First-principles data

## Pb4CdS5 [I4/mmm]
r2SCAN results
formation energy per atom: -0.67 eV atom⁻¹

## C10H2I2O2S2 [P2_1/c], under 3 GPa pressure
r²SCAN+D4 results
direction-averaged hole mass m_h (harmonic mean): 1.262 m_0

## MnNbZn6 [P4/mmm]
HSE06 results
atomic volume: 15.1 Å^3/atom

## Ag4Zn2TiGeS8 [C2]
LC-ωPBE results
theoretical lowest direct bandgap: 7.497 eV

## Sc6ZrTi [Pmm2]
HSE06 results
net magnetization: 0.46 μB per atom

## CaZrTi2O7 [C2]
MACE-MPA-0+D3(BJ) (machine-learned potential) results
formation energy per atom: -3.35 eV atom⁻¹
observed: CaZrTi2O7 (zirconolite, C2/c): formation enthalpy -3713.8 kJ/mol, or -3.4992 eV/atom (298.15 K, oxide melt solution calorimetry)

## SnC2N2Se2 [P-1], under 3 GPa pressure
r²SCAN+rVV10 results
atomic volume: 18.5 Å^3/atom

## Pd6Pt [C2/m], in the Rh6Pt lattice
r2SCAN results
⟨d_NN⟩: 2.694 Å
mean Pd-site bond distance (CN = 12): 2.701 Å